DFT results

- gaseous Ru(Me-amd)2(CO)2⁺, cation of: dicarbonylbis(N,N'-dimethylacetamidinato)ruthenium: ωB97M-V//ωB97X-D3(BJ) GS spin multiplicity 2
- gaseous AsH(OH)⁻, anion of: hydrido(hydroxo)arsenic: ωB97M-V//ωB97X-D3(BJ) GS spin multiplicity 1
- gaseous ScI: ωB97M-V//PBE0-D3(BJ) (remark: spin-contaminated; a ground state's spin is unsure) multiplicity of the most stable spin state 1
- gaseous HfBr2⁻, anion of: hafnium dibromide: ωB97M-V//ωB97X-D3(BJ) GS spin multiplicity 2